{"formula": "Li2CO3", "sg": "C2/m", "xc": "GGA-PBE", "CBM effective mass [m_e]": 2.01}
{"formula": "TiN", "sg": "P63/mmc", "experiment": "TiN (cubic, Fm-3m): density = 5.39 g/cm³ (298 K, from lattice constants)", "xc": "GGA-PBEsol", "lattice constant a [Å]": 2.906, "c-axis lattice parameter [Å]": 10.50, "volumetric mass density [g cm⁻³]": 5.352, "mean nearest-neighbor separation [Å]": 2.119, "shortest bond length from N to its first coordination sphere [Å]": 2.107, "maximum distance from N to its first-shell neighbors [Å]": 2.154}
{"formula": "BiSnSbSe4", "case": "two-dimensional crystal", "xc": "GGA-PBEsol", "mean 2D Young's modulus [N/m]": 82.91}
{"formula": "In6MnSi2O9", "sg": "Fm-3m", "xc": "PBE+U", "ΔH_f [eV/atom]": -1.9}
{"formula": "CuRh", "sg": "#166", "xc": "GGA-PBE", "volumetric mass density [g cm⁻³]": 10.45, "mean nearest-neighbor separation [Å]": 2.639, "lattice constant a [Å]": 2.671, "c-axis lattice parameter [Å]": 12.85, "shortest Rh–X distance (X any atom) [Å]": 2.639}
{"formula": "Fe2P-type Pd2Ge", "case": "(10-10)-plane biaxial strain: +4.5%, cell clamped out of plane", "xc": "GGA-PBEsol", "mean nearest-neighbor separation [Å]": 2.565, "shortest bond length from Ge to its first coordination sphere [Å]": 2.510, "maximum distance from Ge to its first-shell neighbors [Å]": 2.886}
{"formula": "CoPtSi2Ge2", "sg": "R-3m", "xc": "PET-OMat-S (machine-learned potential)", "bulk elastic modulus [GPa]": 128}
{"formula": "SnMgO2", "sg": "#99", "xc": "DFT-LDA", "ΔH_f [eV/atom]": -2.0}